DFT results

We ran r²SCAN+U+rVV10 on PtVF8 (No. 53) (temperature: 300) (remark: without scattering by spins) and found that its lattice thermal conductivity in r2SCAN+U with dispersion forces at 300 K in the best direction is 7.2 W/(m K) and its mean lattice thermal conductivity with one isotope of each element at 300 K by the Boltzmann equation in r2SCAN+U is 4.63 W/(m K).
We ran r²SCAN+U+rVV10 on divanadium pentoxide (No. 12) (temperature: 300) and found that its lattice thermal conductivity in r2SCAN+U with dispersion forces at 300 K in the best direction is 7.9 W/(m K), its mean lattice thermal conductivity with one isotope of each element at 300 K by the Boltzmann equation in r2SCAN+U is 4.74 W/(m K), its share of the heat-carrying phonons' scattering that is by four-phonon collisions at 300 K by the Boltzmann equation in r2SCAN+U is 18.0 %, its free path beyond which half of the heat is carried at 300 K by the Boltzmann equation in r2SCAN+U is 16.0 nm, its lattice thermal conductivity along a at 300 K by the Boltzmann equation in r2SCAN+U is 5.42 W/(m K) and its lattice thermal conductivity along b at 300 K by the Boltzmann equation in r2SCAN+U is 7.86 W/(m K). Measurements on V2O5 (Pmmn) find a thermal conductivity of 4.4 W/(m K) (298 K).